First-principles data

Crystal, Symmetry, Case, Method, Result
BaMnO₂, I4̄2d, (102) face, r2SCAN meta-GGA, surface energy σ 0.70 J/m2
KNaMn₄As₂Te₂, Amm2, -, HSE06 hybrid DFT, calculated minimum direct energy gap 1.57 eV
Li₄TaO₄, I4/m, -, r2SCAN meta-GGA, shear modulus 43 GPa; elastic modulus (E) 111 GPa
Na₂AuInAs₂, P2₁/m, -, r2SCAN+rVV10, magnetization M 0.00 μ_B/atom
MnAl₅, P6̄2m, -, PBEsol+DMFT at 600 K with a fixed double counting, "smaller of the magnetic-ion shares of the valence and conduction band edge states in DMFT, taken as 0 when no gap exists or a wide band sets it 0.00 %; average long-lived magnetic moment of the Mn atoms from DMFT 0.57 μB"
CaNiScO₄, Pnma, -, r2SCAN+U, average volume per atom 13.2 Å³ per atom
YAlAs2, I4/mcm, -, r2SCAN+rVV10, average volume per atom 20.7 Å³ per atom
CaNi₄P₂, P4₂/mnm, "(211) face, without spin polarization", r2SCAN meta-GGA, electron work function 3.88 eV